{"formula": "C₁₀H₂₀O₂", "sg": "No. 4", "xc": "r²SCAN+rVV10", "computed bandgap [eV]": 6.04}